Relaxed structures from a DFT study of the aqueous equilibrium [Mn(H2O)6]³⁺ + C4H4O6²⁻ ⇌ [Mn(C4H4O6)(H2O)4]⁺ + 2 H2O; ligand, in any protonation state: L-tartrate

They can include metastable forms and fragments. Learned potentials proposed many of the starting structures.

A dissolved species (4 C, 12 H, 1 Mn and 10 O atoms, charge +1, quintet), relaxed in B3LYP-D4 in a continuum of water:
27
pbc="F F F"
Mn 0.997 0.453 -0.781
O -0.086 -0.704 -1.868
C -1.329 -0.841 -1.484
O -2.138 -1.572 -2.037
C -1.671 0.013 -0.254
O -0.558 0.801 0.089
C -2.098 -0.885 0.918
O -1.074 -1.817 1.236
C -2.411 -0.013 2.14
O -3.276 0.839 2.133
O -1.669 -0.246 3.212
H -2.53 0.657 -0.514
H -3.027 -1.404 0.64
O 0.851 2.125 -2.278
O 1.535 -1.272 0.547
O 1.975 1.773 0.443
O 2.713 -0.014 -1.758
H -1.442 -2.711 1.315
H -1.039 -0.97 3.005
H 0.949 1.866 -3.209
H 1.464 2.868 -2.151
H 0.668 -1.576 0.905
H 2.07 -1.031 1.319
H 1.62 1.855 1.346
H 2.937 1.664 0.533
H 3.216 0.717 -2.157
H 3.354 -0.577 -1.29

A dissolved species (4 C, 14 H, 1 Mn and 11 O atoms, charge +1, quintet), relaxed in B3LYP-D4 in a continuum of water:
30
pbc="F F F"
Mn 0.514 1.337 -1.571
O 0.252 -2.483 3.693
C -0.837 -2.605 2.947
O -1.87 -3.057 3.398
C -0.711 -2.129 1.495
O 0.642 -1.832 1.172
C -1.591 -0.873 1.309
O -1.296 0.123 2.26
C -1.409 -0.382 -0.132
O -0.734 0.71 -0.232
O -1.838 -1.054 -1.076
H -1.104 -2.93 0.851
H -2.637 -1.182 1.443
O -0.4 0.09 -2.998
O -0.872 2.909 -2.029
O 1.796 -0.243 -0.889
O 1.328 2.605 -0.048
O 1.687 1.899 -2.82
H 2.428 2.413 -2.459
H 1.797 3.399 -0.356
H -0.481 3.713 -2.41
H -1.029 -0.492 -2.49
H 1.455 -0.732 -0.106
H -0.59 0.687 1.899
H -1.432 3.206 -1.292
H 2.717 -0.007 -0.695
H 1.088 -2.65 0.9
H 0.211 -0.498 -3.473
H 0.973 -2.095 3.152
H 1.943 2.155 0.556

A dissolved species (4 C, 12 H, 1 Mn and 10 O atoms, charge +1, quintet), relaxed in B3LYP-D4 in a continuum of water:
27
pbc="F F F"
Mn 1.031 0.42 -0.785
O -0.028 -0.754 -1.867
C -1.28 -0.883 -1.506
O -2.074 -1.63 -2.059
C -1.65 0.004 -0.308
O -0.542 0.792 0.048
C -2.121 -0.86 0.872
O -1.11 -1.777 1.267
C -2.495 0.043 2.053
O -3.338 0.913 1.972
O -1.837 -0.188 3.18
H -2.496 0.646 -0.612
H -3.035 -1.393 0.571
O 0.89 2.205 -2.125
O 1.513 -1.268 0.613
O 2.102 1.655 0.479
O 2.694 -0.038 -1.855
H -1.464 -2.68 1.293
H -1.21 -0.929 3.029
H 0.416 2.965 -1.751
H 1.722 2.563 -2.476
H 0.638 -1.543 0.972
H 2.06 -1.048 1.383
H 2.663 1.226 1.148
H 2.646 2.347 0.065
H 3.547 0.17 -1.436
H 2.758 -0.959 -2.165

A dissolved species (4 C, 12 H, 1 Mn and 10 O atoms, charge +1, quintet), relaxed in B3LYP-D4 in a continuum of water:
27
pbc="F F F"
Mn 1.078 0.082 0.835
O 1.83 -0.019 -0.932
C 1.049 0.381 -1.903
O 1.368 0.37 -3.083
C -0.322 0.865 -1.406
O -0.323 0.881 0.001
C -1.433 -0.044 -1.961
O -1.126 -1.388 -1.656
C -2.776 0.428 -1.4
O -3.244 1.516 -1.677
O -3.362 -0.449 -0.597
H -0.492 1.882 -1.796
H -1.479 0.111 -3.052
O 2.229 1.962 1.292
O 0.156 0.353 2.648
O 2.646 -0.874 1.701
O 0.21 -1.971 0.645
H -1.718 -1.988 -2.136
H -4.214 -0.09 -0.28
H 2.369 2.161 2.232
H 3.107 2.023 0.881
H 0.385 -0.277 3.354
H -0.815 0.396 2.619
H 2.48 -1.772 2.037
H 3.142 -0.4 2.391
H -0.384 -1.904 -0.141
H -0.358 -2.234 1.387

A dissolved species (4 C, 12 H, 1 Mn and 10 O atoms, charge +1, quintet), relaxed in B3LYP-D4 in a continuum of water:
27
pbc="F F F"
Mn -0.201 0.158 -1.323
O -1.041 -1.498 -0.825
C -1.398 -1.594 0.43
O -1.903 -2.593 0.921
C -1.111 -0.316 1.233
O -0.609 0.672 0.369
C -0.123 -0.613 2.372
O 1.087 -1.156 1.86
C 0.168 0.68 3.143
O -0.701 1.319 3.702
O 1.436 1.063 3.162
H -2.059 0.02 1.689
H -0.599 -1.313 3.075
O 1.805 -0.664 -0.751
O -2.081 0.919 -2.294
O 0.27 -0.499 -3.184
O 0.609 2.007 -1.687
H 1.338 -1.951 2.354
H 1.967 0.409 2.656
H 2.534 -0.027 -0.813
H 1.71 -0.871 0.208
H -1.992 1.731 -2.82
H -2.546 0.289 -2.868
H -0.027 0.034 -3.942
H 1.201 -0.731 -3.347
H 1.265 2.069 -2.403
H 0.999 2.456 -0.916

A dissolved species (4 C, 14 H, 1 Mn and 11 O atoms, charge +1, quintet), relaxed in B3LYP-D4 in a continuum of water:
30
pbc="F F F"
Mn 0.102 1.025 -1.74
O 1.458 -1.257 3.61
C 0.201 -1.588 3.353
O -0.611 -1.749 4.241
C -0.16 -1.744 1.868
O 1.009 -1.684 1.061
C -1.156 -0.645 1.484
O -0.602 0.619 1.809
C -1.592 -0.785 0.009
O -1.338 0.202 -0.784
O -2.196 -1.801 -0.326
H -0.664 -2.715 1.754
H -2.062 -0.819 2.086
O -0.761 0.293 -3.55
O -1.174 2.77 -1.839
O 1.246 -0.782 -1.525
O 0.977 1.754 0.021
O 1.36 1.811 -2.769
H 1.977 2.368 -2.266
H 1.916 1.531 0.133
H -0.708 3.611 -1.975
H -1.259 -0.535 -3.453
H 2.184 -0.659 -1.741
H -1.317 1.262 1.935
H -1.745 2.906 -1.063
H 1.217 -1.124 -0.599
H 1.4 -2.572 1
H -0.137 0.15 -4.281
H 1.947 -1.17 2.765
H 0.487 1.33 0.781

A dissolved species (4 C, 12 H, 1 Mn and 10 O atoms, charge +1, quintet), relaxed in B3LYP-D4 in a continuum of water:
27
pbc="F F F"
Mn 0.621 0.431 1.141
O 0.751 1.915 -0.076
C -0.15 1.95 -1.024
O -0.198 2.814 -1.888
C -1.148 0.785 -0.942
O -0.903 0.049 0.232
C -1.035 -0.102 -2.194
O 0.313 -0.489 -2.364
C -2.005 -1.275 -2.048
O -3.209 -1.116 -2.004
O -1.41 -2.459 -1.973
H -2.167 1.206 -0.919
H -1.386 0.488 -3.057
O 0.287 -1.159 2.396
O 1.907 -0.841 -0.18
O 2.367 0.878 2.077
O -0.332 1.697 2.737
H 2.33 1.071 3.03
H -0.297 -1.854 2.044
H 1.411 -0.875 -1.033
H -0.167 1.43 3.656
H 0.438 -0.912 -3.228
H -0.109 2.642 2.7
H 3.111 0.265 1.941
H -2.083 -3.162 -1.886
H 1.994 -1.762 0.114
H 1.072 -1.613 2.749

A dissolved species (4 C, 12 H, 1 Mn and 10 O atoms, charge +1, quintet), relaxed in B3LYP-D4 in a continuum of water:
27
pbc="F F F"
Mn 0.625 0.449 1.127
O 0.776 1.907 -0.117
C -0.126 1.939 -1.064
O -0.166 2.788 -1.942
C -1.14 0.788 -0.96
O -0.904 0.071 0.227
C -1.037 -0.123 -2.197
O 0.307 -0.528 -2.361
C -2.018 -1.283 -2.027
O -3.221 -1.112 -2
O -1.435 -2.469 -1.91
H -2.154 1.221 -0.946
H -1.382 0.455 -3.07
O 0.258 -1.111 2.409
O 1.893 -0.865 -0.169
O 2.374 0.889 2.059
O -0.301 1.777 2.692
H 2.347 1.032 3.021
H 1.031 -1.531 2.826
H 1.397 -0.905 -1.023
H -0.343 1.406 3.589
H 0.426 -0.965 -3.218
H 0.107 2.652 2.795
H 3.126 0.297 1.882
H -2.114 -3.164 -1.809
H 1.959 -1.782 0.142
H -0.284 -1.833 2.045

A dissolved species with 12 outer waters (4 C, 36 H, 1 Mn and 22 O atoms, charge +1, quintet), relaxed in B3LYP-D4 in a continuum of water:
63
pbc="F F F"
Mn 1.717 0.452 0.074
O 2.502 0.417 -1.678
C 1.729 0.812 -2.652
O 2.048 0.767 -3.834
C 0.382 1.37 -2.173
O 0.299 1.275 -0.771
C -0.795 0.642 -2.851
O -0.788 -0.71 -2.473
C -2.068 1.398 -2.47
O -2.278 2.528 -2.879
O -2.871 0.759 -1.642
H 0.347 2.427 -2.491
H -0.673 0.76 -3.941
O 2.583 2.425 0.627
O 0.81 0.312 1.858
O 3.311 -0.482 0.841
O 0.792 -1.634 -0.486
H -1.497 -1.216 -2.958
H -3.512 1.412 -1.189
H 3.382 2.328 1.193
H 1.936 2.982 1.133
H 1.18 -0.41 2.419
H -0.197 0.257 1.93
H 3.877 -1.032 0.193
H 3.09 -1.059 1.616
H 0.09 -1.388 -1.142
H 0.346 -2.082 0.249
O -4.08 2.543 -0.229
H -4.657 2.191 0.467
H -3.211 2.713 0.213
O -4.548 -2.517 -1.719
H -3.991 -2.22 -0.964
H -4.745 -3.449 -1.539
O -1.509 2.641 0.821
H -0.921 2.238 0.139
H -1.689 1.875 1.415
O -2.62 -0.443 4.635
H -3.323 0.14 4.964
H -1.911 -0.363 5.294
O 0.695 3.91 1.913
H 0.71 3.759 2.871
H -0.148 3.498 1.602
O -2.742 -2.013 -3.729
H -2.47 -2.841 -4.152
H -3.415 -2.271 -3.05
O -1.777 0.232 2.116
H -2.089 -0.01 3.022
H -2.18 -0.407 1.482
O 2.265 -1.698 2.999
H 1.951 -2.615 2.944
H 2.692 -1.619 3.867
O 4.719 -1.862 -0.828
H 5.28 -2.516 -0.385
H 4.021 -2.386 -1.305
O 2.605 -3.036 -2.027
H 1.912 -2.623 -1.459
H 2.498 -3.992 -1.909
O -2.705 -1.404 0.094
H -1.968 -2.021 -0.039
H -2.569 -0.705 -0.582
O 4.866 1.613 1.96
H 4.489 0.756 1.67
H 4.824 1.589 2.928
